First-principles data

Q: What does RPBE ΔSCF on r2SCAN+rVV10 geometries give for a surface Ti atom (bonded to 5 N, and to Cl of the adsorbate; level with the adsorbate-free surface's top heavy atom; one of 4 alike) beside the adsorbed product of the step TaCl5 → TaCl4* + Cl* on clean TiN(100) surface (0.86 nm⁻² coverage) (remark: its lab check passed, but had no case like this; its calibration, in a metal, may not carry over; the product may have lower forms)?
A: The core-level Ti 2p3/2 binding energy (from the Fermi level, calibrated to one measured line) is 454.82 eV.